First-principles data

La$_{2}$TeS$_{2}$ (space group Fddd) by PBEsol => La$_{2}$Te$_{3}$–La$_{2}$S$_{3}$ mixing energy (Fddd endmembers as reference) -15.66 meV per atom